With r²SCAN+rVV10, we obtain for the (110) surface plane of monoclinic AlCdAgTe₃ in #9 an E_surf of 0.43 J m⁻².
Calculations on the (001) surface plane of monoclinic DyNaO₂ in #15 with DFT (r2SCAN) yield an E_surf of 0.85 J m⁻².
Calculations on the (110) surface plane of tetragonal Al₄BaSb₂O₁₂ in #87 with DFT (r2SCAN) (remark: may be polar) yield an E_surf of 1.88 J m⁻².
With DFT (r2SCAN), we obtain for the (01-11) surface plane of trigonal Ir₂CuO₆ in #150 an E_surf of 1.54 J m⁻².